First-principles data

Ti6VMoC4 (R3m) by DFT (PBEsol) → density ρ 5.362 g/cm3, ⟨dNN⟩ 2.043 angstrom, cell length a 5.958 angstrom, unit-cell edge length c 14.57 angstrom, average distance from the V site to its 3 nearest neighbors 1.975 angstrom
ordered Hg0.2Zn0.8Te (I-4) by DFT (PBEsol) → density ρ 6.286 g/cm3, ⟨dNN⟩ 2.646 angstrom, cell length a 9.718 angstrom, unit-cell edge length c 6.155 angstrom, mean interatomic distance between tellurium and its 4 nearest neighbouring atoms 2.665 angstrom
SrCaSb2N2 (Pm) by r2SCAN meta-GGA → density ρ 4.909 g/cm3, ⟨dNN⟩ 2.163 angstrom, mean interatomic distance between calcium and its 4 nearest neighbouring atoms 2.536 angstrom, mean interatomic distance between strontium and its 4 nearest neighbouring atoms 2.559 angstrom
Zr4GeC2As (P-6m2) by r2SCAN meta-GGA → density ρ 6.731 g/cm3, ⟨dNN⟩ 2.459 angstrom, cell length a 3.420 angstrom, unit-cell edge length c 13.07 angstrom, average distance from the Ge site to its 12 nearest neighbors 3.155 angstrom
CaMg2Se3 (P-3m1) by r2SCAN meta-GGA → density ρ 4.049 g/cm3, ⟨dNN⟩ 2.783 angstrom, cell length a 3.975 angstrom, unit-cell edge length c 9.757 angstrom, average distance from the Se site to its 6 nearest neighbors 2.815 angstrom
Fr2MnI4Cl2 (I4/mmm) by r2SCAN meta-GGA → density ρ 4.919 g/cm3, ⟨dNN⟩ 2.871 angstrom, cell length a 7.872 angstrom, unit-cell edge length c 11.76 angstrom, avg. NN distance (Cl) 2.274 angstrom, avg. NN distance (I) 2.758 angstrom
Au3Sb (I4/mmm) by r2SCAN meta-GGA → density ρ 15.22 g/cm3, ⟨dNN⟩ 2.985 angstrom, cell length a 4.222 angstrom, unit-cell edge length c 8.722 angstrom, average distance from the Au site to its 12 nearest neighbors 3.018 angstrom
cubic antiperovskite Ca3AuN, +1.2% uniaxial strain along [001] by r2SCAN meta-GGA → density ρ 4.919 g/cm3, ⟨dNN⟩ 2.603 angstrom, shortest bond length from Ca to its first coordination sphere 2.397 angstrom, maximum distance from Ca to its first-shell neighbors 2.432 angstrom, strain averaged over the two transverse directions -0.235 %
AuZn2 (C2/m) by DFT (PBEsol) → density ρ 12.09 g/cm3, ⟨dNN⟩ 2.657 angstrom, cell length a 9.827 angstrom, cell parameter along the b axis 2.898 angstrom, unit-cell edge length c 6.546 angstrom, β angle of the conventional unit cell 105.0 °
In5N4As (I-4m2) by r2SCAN meta-GGA → density ρ 6.607 g/cm3, ⟨dNN⟩ 2.226 angstrom, cell length a 3.686 angstrom, unit-cell edge length c 26.09 angstrom, average In-site bond length (first coordination sphere) 2.190 angstrom
VIrGa (I4mm) by r2SCAN meta-GGA → density ρ 12.59 g/cm3, ⟨dNN⟩ 2.619 angstrom, cell length a 2.827 angstrom, unit-cell edge length c 10.33 angstrom, average distance from the Ir site to its 14 nearest neighbors 2.803 angstrom
HfW2Si2C5 (R3m) by r2SCAN meta-GGA → density ρ 8.841 g/cm3, ⟨dNN⟩ 1.960 angstrom, cell length a 3.198 angstrom, unit-cell edge length c 42.13 angstrom, average distance from the W site to its 4 nearest neighbors 2.049 angstrom
K2TeBr4I2 (I4/mmm) by r2SCAN meta-GGA → density ρ 3.784 g/cm3, ⟨dNN⟩ 3.018 angstrom, cell length a 7.716 angstrom, unit-cell edge length c 11.49 angstrom, mean interatomic distance between potassium and its 12 nearest neighbouring atoms 3.927 angstrom
BaCO3 (Ama2) by HSE06 hybrid DFT → density ρ 3.932 g/cm3, ⟨dNN⟩ 1.560 angstrom, cell length a 9.301 angstrom, cell parameter along the b axis 7.232 angstrom, unit-cell edge length c 4.956 angstrom, average distance from the Ba site to its 6 nearest neighbors 2.712 angstrom [observed: BaCO3 (Pnma): density 4.3 g/cm³ (288 K)]
Sr3Ag2Cu2P4 (P-3m1) by DFT (PBEsol) → density ρ 5.296 g/cm3, ⟨dNN⟩ 2.544 angstrom, cell length a 4.166 angstrom, unit-cell edge length c 15.22 angstrom, average distance from the Cu site to its 4 nearest neighbors 2.415 angstrom
CuScW2O8 (C2/c) by HSE06 hybrid DFT → density ρ 7.188 g/cm3, ⟨dNN⟩ 1.870 angstrom, cell length a 9.626 angstrom, cell parameter along the b axis 11.73 angstrom, unit-cell edge length c 4.945 angstrom, β angle of the conventional unit cell 90.73 °
PtRh2Ga (Cmmm) by r2SCAN meta-GGA → density ρ 13.80 g/cm3, ⟨dNN⟩ 2.684 angstrom, cell length a 5.576 angstrom, cell parameter along the b axis 7.293 angstrom, unit-cell edge length c 2.784 angstrom, average distance from the Ga site to its 12 nearest neighbors 2.718 angstrom
Tl3Cd2Cl7 (I4/mmm) by HSE06 hybrid DFT → density ρ 5.017 g/cm3, ⟨dNN⟩ 2.773 angstrom, cell length a 5.244 angstrom, unit-cell edge length c 26.14 angstrom, average Tl-site bond length (first coordination sphere) 3.585 angstrom
Pb2ZnO2Br2 (C2/m) by r2SCAN+rVV10 → density ρ 7.505 g/cm3, ⟨dNN⟩ 2.289 angstrom, cell length a 11.59 angstrom, cell parameter along the b axis 3.871 angstrom, unit-cell edge length c 7.792 angstrom, β angle of the conventional unit cell 121.8 °
MgCu2SnTe4 (I-4) by r2SCAN meta-GGA → density ρ 5.409 g/cm3, ⟨dNN⟩ 2.635 angstrom, cell length a 6.210 angstrom, unit-cell edge length c 12.43 angstrom, average distance from the Cu site to its 4 nearest neighbors 2.587 angstrom
Cu2O (Fd-3m) by r2SCAN meta-GGA → density ρ 3.237 g/cm3, ⟨dNN⟩ 1.813 angstrom, cell length a 8.374 angstrom, shortest distance between copper and a neighbouring atom 1.813 angstrom [observed: Cu2O (Pn-3m): density 6.1 g/cm³]
Na2YAgI2Br4 (P1) by DFT (PBEsol) → density ρ 4.164 g/cm3, ⟨dNN⟩ 2.760 angstrom, cell length a 7.300 angstrom, cell parameter along the b axis 7.461 angstrom, unit-cell edge length c 7.763 angstrom, avg. NN distance (I) 2.779 angstrom
VZrTa2Ge2 (I4mm) by r2SCAN meta-GGA → density ρ 10.28 g/cm3, ⟨dNN⟩ 2.696 angstrom, cell length a 3.824 angstrom, unit-cell edge length c 14.35 angstrom, average distance from the V site to its 5 nearest neighbors 2.739 angstrom
ScGa2AlO6 (C2/m) by HSE06 hybrid DFT → density ρ 5.028 g/cm3, ⟨dNN⟩ 1.851 angstrom, cell length a 9.068 angstrom, cell parameter along the b axis 5.351 angstrom, unit-cell edge length c 4.865 angstrom, β angle of the conventional unit cell 120.7 °
Al4S4TeSe (Imm2) by r2SCAN meta-GGA → density ρ 2.920 g/cm3, ⟨dNN⟩ 2.312 angstrom, cell length a 6.891 angstrom, cell parameter along the b axis 7.091 angstrom, unit-cell edge length c 10.31 angstrom, mean interatomic distance between selenium and its 2 nearest neighbouring atoms 2.342 angstrom
Rb2BaThTe4 (P2/m) by r2SCAN meta-GGA → density ρ 5.039 g/cm3, ⟨dNN⟩ 3.337 angstrom, cell length a 8.498 angstrom, cell parameter along the b axis 4.806 angstrom, unit-cell edge length c 8.907 angstrom, β angle of the conventional unit cell 107.9 °
Li3Ru (P63/mmc) by DFT (PBEsol) → density ρ 3.821 g/cm3, ⟨dNN⟩ 2.541 angstrom, cell length a 5.247 angstrom, unit-cell edge length c 4.444 angstrom, average distance from the Li site to its 12 nearest neighbors 2.663 angstrom
PoSe2 (C2/m) by HSE06+D3 → density ρ 6.864 g/cm3, cell length a 8.265 angstrom, cell parameter along the b axis 4.029 angstrom, unit-cell edge length c 5.338 angstrom, β angle of the conventional unit cell 92.80 °
Cu3PTe4 (P-43m) by r2SCAN meta-GGA → density ρ 5.910 g/cm3, ⟨dNN⟩ 2.547 angstrom, cell length a 5.903 angstrom, average distance from the Te site to its 4 nearest neighbors 2.556 angstrom
Sc3GaAl2N6 (P3m1) by HSE06 hybrid DFT → density ρ 3.796 g/cm3, ⟨dNN⟩ 1.961 angstrom, cell length a 3.320 angstrom, unit-cell edge length c 15.70 angstrom, average distance from the Sc site to its 4 nearest neighbors 2.055 angstrom
CdIn2HfO6 (R3) by r2SCAN meta-GGA → density ρ 7.915 g/cm3, ⟨dNN⟩ 2.103 angstrom, cell length a 5.526 angstrom, unit-cell edge length c 14.68 angstrom, average distance from the Hf site to its 6 nearest neighbors 2.104 angstrom
Al2Ge (P63/mmc) by r2SCAN+D3(BJ) → density ρ 3.205 g/cm3, ⟨dNN⟩ 2.549 angstrom, cell length a 3.930 angstrom, unit-cell edge length c 9.807 angstrom, average distance from the Ge site to its 6 nearest neighbors 2.549 angstrom